DFT results

Within HSE06 ΔSCF, an O atom (bonded to 2 Si at 1.60 to 1.71 Å with an angle of 140°; 3.0 Å from the defect's centre; 1.8 Å into the amorphous SiO2 from the interface) at interstitial O (charge -1; spin moment 1 μB; 4.1 Å into the amorphous SiO2 from the interface) in a stack of 1.5% biaxially compressed SiO2/Si(001) (remark: atoms' shifts narrowly missed their lab check; one small model of the interface; the mean of any spin-split line; includes a wider rearrangement of the stack; atoms move off their sites; a lower structure may be missing; not converged with the cell's size) is found to have a ΔE_B(O 1s) referenced to the average line position inside the a-SiO2 layer without the defect of -2.08 eV.
Substitutional boron on the silicon site paired with substitutional titanium on the hafnium site in hafnon (HfSiO4) (charge -1, atom: O with 1 B at 1.52 Å, 1 Ti at 2.00 Å and 1 Hf at 2.15 Å, 1.5 Å from the defect) was studied in r2SCAN ΔSCF (remark: such values missed their lab check), where its O 1s core-level shift relative to the perfect crystal equals -0.85 eV, its initial-state component of the oxygen 1s XPS chemical shift, referenced to the defect-free host equals -0.28 eV and its screening contribution to the O 1s binding-energy shift with respect to the pristine crystal equals -0.57 eV.
An O atom (bonded to 3 Al at 1.72 to 1.91 Å; 2.6 Å from the defect's centre; 5.3 Å into the amorphous Al2O3 from the interface) at an O vacancy (charge +2; 5.2 Å into the amorphous Al2O3 from the interface) in a stack of amorphous Al2O3 on amorphous SiO2 was studied in r2SCAN ΔSCF on HSE06 geometries (remark: atoms' shifts narrowly missed their lab check; one small model of the interface; includes a wider rearrangement of the stack), where its ΔE_B(O 1s) referenced to the average line position inside the a-Al2O3 layer without the defect equals 0.62 eV.
An O atom (bonded to H and C) of gaseous trifluoroacetic acid (CF3COOH) (isolated-molecule calculation) was studied in all-electron r2SCAN ΔSCF on r2SCAN+rVV10 geometries, where its shift in O 1s core ionisation energy relative to oxygen attached to 2 H in H2O gas equals 1.46 eV.
Within HSE06 ΔSCF on r2SCAN geometries, an O atom (neighbours Ga at 1.90 Å (which has 4 O), Ga at 1.90 Å (4 O), Ga at 1.95 Å (4 O); 2.37 Å from the defect) at an O vacancy (charge +2; the missing O was bonded to 2 Ga and 2 Zn; nearest metals Ga at 2.2 Å, Zn at 2.4 Å, Ga at 2.4 Å, Zn at 2.7 Å and Zn at 2.8 Å) in a-GaZnO (Ga:Zn = 2:1) (remark: not checked against measurements; a learned potential made the glass; without the cell's charged background, about 0.2 eV higher per unit of positive charge) is found to have an O 1s core-level binding energy shift relative to the O average in the defect-free film of 0.63 eV.
An O atom (bonded to 3 Al at 1.74 to 1.90 Å; 2.5 Å from the defect's centre; 5.1 Å into the amorphous Al2O3 from the interface) at an O vacancy (charge 0; 5.1 Å into the amorphous Al2O3 from the interface) in a stack of bilayer of a-Al2O3 on top of a-InGaZnO4 was studied in HSE06 ΔSCF (remark: atoms' shifts narrowly missed their lab check; one small model of the interface), where its ΔE_B(O 1s) referenced to the average line position inside the a-Al2O3 layer without the defect equals -0.58 eV.
An O atom (neighbours Zn at 1.98 Å (which has 4 O), In at 2.09 Å (5 O), In at 2.15 Å (5 O), In at 2.43 Å (5 O); 2.58 Å from the defect) at interstitial H (charge -1; as H on metal; nearest metals Zn at 1.8 Å, In at 1.8 Å, In at 2.7 Å, Zn at 3.3 Å and Zn at 3.3 Å) in amorphous indium gallium zinc oxide with an atomic ratio of In:Ga:Zn = 3:2:1 was studied in r2SCAN ΔSCF (remark: not checked against measurements; a learned potential made the glass; usually not the lowest form at this charge; without the cell's charged background, about 0.2 eV higher per unit of positive charge), where its O 1s core-level binding energy shift relative to the O average in the defect-free film equals -0.17 eV.
Within HSE06 ΔSCF on r2SCAN+rVV10 geometries, an O atom (in C4H10AlO; bonded to C and Al, and to La of the surface; accepting 2 H bonds from O) of the adsorbed product of the step O-H* + AlMe2(OiPr) → O-AlMe(OiPr)* + CH4 on hydroxyl-covered hexagonal La2O3(0001) bearing 10.0 OH groups per square nanometer (surface coverage 0.83 nm⁻²) (remark: not checked against measurements; one of several forms of this termination; the surface is metastable, as it has a lower form; the product may have lower forms; a little less sure, as it converged slowly) is found to have an O 1s BE shift (ref. O bound to C and Al in DMAI vapor) of -1.75 eV.